With PBEsol, we obtain for tetragonal Ba₂CrO₃F [No. 129] an elastic constant C33 of 116.7 GPa, an elastic constant C44 of 32.39 GPa, a largest spin moment on one atom of 2.348 μB, a Poisson's ratio (Hill average) of 0.298, a longitudinal speed of sound in a polycrystal of 5.041 km/s and a transverse speed of sound in a polycrystal of 2.706 km/s.

Calculations on GeSbSe3 [R-3] with r2SCAN+D3(BJ) yield an elastic constant C33 of 31.10 GPa, an elastic constant C44 of 10.18 GPa and a Poisson's ratio (Hill average) of 0.274.

With PBEsol, we obtain for tetragonal Ta₃W₂Mo intermetallic [No. 123] an elastic constant C33 of 386.2 GPa, an elastic constant C44 of 68.77 GPa, a Poisson's ratio (Hill average) of 0.359, a longitudinal speed of sound in a polycrystal of 4.653 km/s, a transverse speed of sound in a polycrystal of 2.184 km/s and an elastic Debye temperature of 287.8 K.

Calculations on tetragonal rubidium lithium cadmium telluride RbLiCdTe₂ [No. 119] with r2SCAN yield an elastic constant C33 of 33.22 GPa, an elastic constant C44 of 6.81 GPa, a Poisson's ratio (Hill average) of 0.279, a longitudinal speed of sound in a polycrystal of 2.689 km/s, a transverse speed of sound in a polycrystal of 1.488 km/s and an elastic Debye temperature of 154.4 K.

Calculations on tetragonal silver aluminum indium selenide AgAl₄InSe₈ [No. 111] with PBEsol yield an elastic constant C33 of 42.65 GPa, an elastic constant C44 of 18.24 GPa, a highest zone-centre vibration of the computed cell of 412.6 cm⁻¹, an energy of mixing from AgIn5Se8 and AgAl5Se8 in the P-42m structure of -0.297 meV/atom, a Poisson's ratio (Hill average) of 0.295 and a longitudinal speed of sound in a polycrystal of 3.634 km/s.

Calculations on tetragonal Ir₄Cu intermetallic [No. 87] with HSE06 yield an elastic constant C33 of 528.5 GPa, an elastic constant C44 of 221.0 GPa and a Poisson's ratio (Hill average) of 0.268.

With PBEsol, we obtain for trigonal palladium nickel indium antimonide PdNi₂InSb [No. 156] an elastic constant C33 of 234.2 GPa, an elastic constant C44 of 51.81 GPa, a Poisson's ratio (Hill average) of 0.341, a longitudinal speed of sound in a polycrystal of 4.671 km/s, a transverse speed of sound in a polycrystal of 2.294 km/s and an elastic Debye temperature of 303.8 K.

With PBEsol, we obtain for rhombohedral vanadium molybdenum carbide VMo₂C₂ [No. 166] an elastic constant C33 of 475.7 GPa, an elastic constant C44 of 103.4 GPa, a Poisson's ratio (Hill average) of 0.304, a longitudinal speed of sound in a polycrystal of 7.657 km/s, a transverse speed of sound in a polycrystal of 4.062 km/s and an elastic Debye temperature of 611.2 K.

Calculations on hexagonal titanium tungsten aluminum carbide Ti₂W₂AlC₃ [No. 187] with PBEsol yield an elastic constant C33 of 377.2 GPa, an elastic constant C44 of 137.8 GPa and a Poisson's ratio (Hill average) of 0.244.

Calculations on hexagonal LaPt₄Ni intermetallic [No. 191] with r2SCAN yield an elastic constant C33 of 324.6 GPa, an elastic constant C44 of 75.81 GPa, a Poisson's ratio (Hill average) of 0.321, a longitudinal speed of sound in a polycrystal of 4.372 km/s, a transverse speed of sound in a polycrystal of 2.244 km/s and an elastic Debye temperature of 287.0 K.

Calculations on Sc3Pd2 [P4/mmm] with PBEsol yield an elastic constant C33 of 115.5 GPa, an elastic constant C44 of 46.84 GPa, a Poisson's ratio (Hill average) of 0.314, a longitudinal speed of sound in a polycrystal of 4.900 km/s, a transverse speed of sound in a polycrystal of 2.553 km/s and an elastic Debye temperature of 320.4 K.

Calculations on tetragonal V₂Pd intermetallic [No. 129] with PBEsol yield an elastic constant C33 of 254.9 GPa, an elastic constant C44 of 50.30 GPa, a Poisson's ratio (Hill average) of 0.371, a longitudinal speed of sound in a polycrystal of 5.690 km/s, a transverse speed of sound in a polycrystal of 2.577 km/s and an elastic Debye temperature of 363.2 K.

With PBEsol, we obtain for tetragonal TiNi₄Al₅ intermetallic [No. 123] an elastic constant C33 of 218.1 GPa, an elastic constant C44 of 127.1 GPa, a Poisson's ratio (Hill average) of 0.272, a longitudinal speed of sound in a polycrystal of 6.991 km/s, a transverse speed of sound in a polycrystal of 3.911 km/s and an elastic Debye temperature of 558.1 K.

Calculations on Hf5Fe4Ga [P4/mmm] with r2SCAN (remark: doubtful) yield an elastic constant C33 of 179.2 GPa, an elastic constant C44 of 69.41 GPa, a Poisson's ratio (Hill average) of 0.194, a longitudinal speed of sound in a polycrystal of 3.826 km/s, a transverse speed of sound in a polycrystal of 2.358 km/s and an elastic Debye temperature of 306.6 K.

Calculations on tetragonal hafnium titanium nitride HfTi₄N₅ [No. 139] with PBEsol yield an elastic constant C33 of 590.4 GPa, an elastic constant C44 of 157.3 GPa, a Poisson's ratio (Hill average) of 0.233, a longitudinal speed of sound in a polycrystal of 8.509 km/s, a transverse speed of sound in a polycrystal of 5.023 km/s and an elastic Debye temperature of 774.2 K.

With PBEsol, we obtain for trigonal lithium barium aluminum fluoride LiBaAlF₆ [No. 149] an elastic constant C33 of 98.74 GPa, an elastic constant C44 of 36.76 GPa, a Poisson's ratio (Hill average) of 0.308, a longitudinal speed of sound in a polycrystal of 4.920 km/s, a transverse speed of sound in a polycrystal of 2.593 km/s and an elastic Debye temperature of 359.2 K.

Calculations on Zr6RuIn2 [P-62m] with r2SCAN yield an elastic constant C33 of 157.8 GPa, an elastic constant C44 of 51.11 GPa, a Poisson's ratio (Hill average) of 0.315, a longitudinal speed of sound in a polycrystal of 4.730 km/s, a transverse speed of sound in a polycrystal of 2.458 km/s and an elastic Debye temperature of 292.5 K.

With rVV10, we obtain for trigonal AlGa₃S₄F₄ [No. 156] an elastic constant C33 of 40.94 GPa, an elastic constant C44 of 11.51 GPa, a highest zone-centre vibration of the computed cell of 775.1 cm⁻¹, an energy of mixing from GaSF and AlSF in the P3m1 structure of 0.852 meV/atom and a Poisson's ratio (Hill average) of 0.280.

Calculations on WRu3Si2 [P4/mmm] with PBEsol yield an elastic constant C33 of 479.8 GPa, an elastic constant C44 of 124.6 GPa and a Poisson's ratio (Hill average) of 0.297.

With rVV10, we obtain for rhombohedral Sn₂Te₂Se [No. 166] an elastic constant C33 of 45.99 GPa, an elastic constant C44 of 3.00 GPa and a Poisson's ratio (Hill average) of 0.406.

Calculations on tetragonal barium silver copper oxide Ba₂AgCuO₄ [No. 123] with PBEsol yield an elastic constant C33 of 143.0 GPa, an elastic constant C44 of 43.87 GPa, a Poisson's ratio (Hill average) of 0.279, a longitudinal speed of sound in a polycrystal of 5.070 km/s, a transverse speed of sound in a polycrystal of 2.807 km/s and an elastic Debye temperature of 373.3 K.

Calculations on rhombohedral In₃GaP₂Sb₂ [No. 160] with PBEsol yield an elastic constant C33 of 107.1 GPa, an elastic constant C44 of 23.47 GPa, a Poisson's ratio (Hill average) of 0.289, a Vickers hardness (empirical estimate) of 4.061 GPa, a longitudinal speed of sound in a polycrystal of 4.146 km/s and a transverse speed of sound in a polycrystal of 2.258 km/s.

Calculations on tetragonal beryllium cadmium mercury telluride BeCd₂HgTe₄ [No. 121] with PBEsol yield an elastic constant C33 of 61.55 GPa, an elastic constant C44 of 24.43 GPa, a highest zone-centre vibration of the computed cell of 435.9 cm⁻¹, an energy of mixing from BeCd3Te4 and BeHg3Te4 in the I-42m structure of 0.626 meV/atom, a Poisson's ratio (Hill average) of 0.323 and a longitudinal speed of sound in a polycrystal of 3.312 km/s.

With PBEsol, we obtain for tetragonal hafnium ruthenium platinum silicide HfRuPtSi₂ [No. 119] an elastic constant C33 of 381.2 GPa, an elastic constant C44 of 73.91 GPa, a Poisson's ratio (Hill average) of 0.307, a longitudinal speed of sound in a polycrystal of 5.425 km/s, a transverse speed of sound in a polycrystal of 2.865 km/s and an elastic Debye temperature of 384.8 K.